Computed values

HSE06 gives Lu3SeSF5 (R3m) a calculated minimum direct band gap of 3.96 eV.
HSE06 predicts that LuCuSe2 (P21/c, monoclinic) has a calculated minimum direct band gap of 1.88 eV.